Computed values

r²SCAN ΔSCF on r²SCAN+rVV10 geometries run on am-HfO2 with a surface OH concentration of 6.7 per nm², Hf atom (in Cl3Hf; bonded to 3 Cl, and to 2 O of the surface) of the adsorbed product of the step O-H* + HfCl4 → O-HfCl3* + HCl, surface coverage 0.84 nm⁻² (remark: not checked against measurements; one small patch, and a learned potential made the glass; the product may have lower forms; less sure for a transition metal in a compound) finished: Hf 4f7/2 BE shift from Hf with 4 bonded Cl neighbors in HfCl4 vapor = -3.05 eV, initial-state contribution to the Hf 4f7/2 core-level shift relative to Hf bonded to 4 Cl in gas-phase HfCl4 = -2.10 eV, final-state relaxation contribution to the Hf 4f7/2 chemical shift from hafnium bonded to 4 chlorine atoms in the free HfCl4 molecule = -0.95 eV